compound; space group; case; functional; remark; result
Ga₄NP₂Sb; Fmm2; -; r²SCAN; -; directionally averaged hole effective mass (harmonic mean) 0.304 m₀
ScAgF₄; P2₁/c; -; GGA-PBEsol; -; cell volume per atom 14 Å³ per atom
Pt₃Al; Pm-3m; Pd substitutional on Al, doped with 6.25% palladium; r²SCAN; -; near-Fermi-level density of states (DOS, window half-width ≈ 0.4 eV) 0.644 states/eV per atom
Na₂BSO₄F₃; P-1; -; HISS; -; "calculated widest gap in the density of states around EF 9.028 eV; calculated gap between the highest occupied and lowest unoccupied levels 9.028 eV"
Cs₂KRhCl₆; Fm-3m; neutral vacant Cs site, 40-atom host supercell, chemical potentials taken from the elemental phases; r2SCAN+D3(BJ); -; formation enthalpy 5.4 eV
Co2AgCu4; R3m; Au substituting for Co (site 1 of 2), 25% Au; LDA; -; "near-Fermi-level density of states (DOS, window half-width ≈ 0.4 eV) 0.672 states/eV per atom; spin polarization ratio near the Fermi energy -50.92 %; total spin moment per cell 4.524 Bohr magnetons; max. atomic spin moment ms 1.505 Bohr magnetons"
(11-20) RhNi₂Te₆ surface; P-31m; 6.7 Å thick film; GGA-PBEsol; -; near-Fermi-level density of states (DOS, window half-width ≈ 0.2 eV) 0.775 states/eV per atom
CsReF₆; R-3; -; r²SCAN; -; max. atomic spin moment ms 1.143 Bohr magnetons
MgHg4STe4; I-4m2; (100) surface, 4.5 Å film; r²SCAN; -; electron affinity 4.3 eV
Ca₄MgAu; F-43m; -; BEEF-vdW; -; near-Fermi-level density of states (DOS, window half-width ≈ 0.4 eV) 0.944 states/eV per atom
(100) CaCo₂As₂ surface; P4/nmm; 6.1 Å thick film; r²SCAN; -; total magnetic moment per atom 0.4 μB per atom
(110) Y₃CoTe surface; P2₁/m; 3.5 Å thick film; MACE-MPA-0 (machine-learned potential); -; γ_surf 0.9 J/m²
AlB₂; P6/mmm; Mn substitutional on Al, substituted fraction x = 1/24; r²SCAN; -; "near-Fermi-level density of states (DOS, window half-width ≈ 0.4 eV) 0.123 states/eV per atom; spin polarization ratio near the Fermi energy 3.06 %; total spin moment per cell 2.908 Bohr magnetons; max. atomic spin moment ms 3.184 Bohr magnetons"
Rh3Mg2In; P4/mmm; -; r²SCAN; -; cell volume per atom 15 Å³ per atom
Lu₄S₃O₄; Amm2; -; MACE-MPA-0 (machine-learned potential); -; E_f -3.0 eV/atom
Ni₂CuAl₃; P2₁/m; neutral Al on the Ni site (site 1 of 2), 24-atom host supercell, chemical potentials taken from the elemental phases; vdW-DF2; doubtful: it includes the strain energy of another functional's geometry; formation enthalpy 2.5 eV
(100) VRh₂Ga surface; I4/mmm; 3.9 Å thick film; r²SCAN; -; "near-Fermi-level density of states (DOS, window half-width ≈ 0.2 eV) 0.780 states/eV per atom; spin polarization ratio near the Fermi energy 63.85 %; max. atomic spin moment ms 1.431 Bohr magnetons"
Ni2CuAl; I-4m2; (100) surface, 3.6 Å film; optB88-vdW; doubtful: it includes the strain energy of another functional's geometry; γ_surf 2.2 J/m²
TaMo7N8; Cm; neutral Mo vacancy (site 1 of 5), 32-atom cell; HSE; -; near-Fermi-level density of states (DOS, window half-width ≈ 0.4 eV) 0.338 states/eV per atom
(001) Ag₂In surface; I4₁/amd; 12.6 Å thick film; HSE; doubtful: it includes the strain energy of another functional's geometry; γ_surf 0.7 J/m²
Ti₂VO₅; C2/c; Hf substitutional on Ti, substituted fraction x = 1/8; GGA-PBEsol; doubtful: it relaxed to a cell whose proportions differ from the given one's by over 8%; substitutional energy -0.6 eV
In2VO5; Cmcm; -; GGA-PBEsol; -; lowest Γ-point phonon frequency excluding acoustic modes (imaginary reported as negative) -101.9 1/cm
Mg₄PdBi; C2/c; neutral vacant Mg site (4-fold site), 24-atom simulation cell; r²SCAN; -; near-Fermi-level density of states (DOS, window half-width ≈ 0.4 eV) 0.329 states/eV per atom
ScZrRuIr; Imm2; -; r²SCAN; -; "lattice constant a 4.580 Å; unit-cell edge length b 4.584 Å; c-axis lattice parameter 6.471 Å; density 10.50 g/cm^3; mean nearest-neighbor separation 2.804 Å; mean nearest-neighbour (NN) distance of zirconium for a coordination number of 8 2.805 Å"
CoCuIn3; P3m1; (11-20) surface, 6.6 Å film; SevenNet-0 (machine-learned potential); -; γ_surf 0.7 J/m²
ScCo2; Fd-3m; neutral Sc vacancy, 24-atom cell, Sc-rich; GGA-PBEsol; -; formation enthalpy 3.0 eV
CrZn₄; I4/m; -; HSE; doubtful: it includes the strain energy of another functional's geometry; E_f 0.0 eV/atom
HfGe; Cmcm; -; HSE; doubtful: it includes the strain energy of another functional's geometry; E_f -0.7 eV/atom
Pt3Cu; P4/mmm; (110) surface, 5.8 Å film; r2SCAN+SOC; doubtful: it includes the strain energy of another functional's geometry; γ_surf 2.1 J/m²
baddeleyite (ZrO₂); -; Mg substitutional on Zr, substituted fraction x = 1/8; MACE-MPA-0+D3(BJ) (machine-learned potential); -; substitutional energy 6.7 eV
CaY₈; I4/mmm; -; r2SCAN+SOC; doubtful: it includes the strain energy of another functional's geometry; E_f 0.1 eV/atom
(100) ScHf₂Si₂ surface; P4/mbm; 14.0 Å thick film; HSE; -; calculated bandgap energy 0.0 eV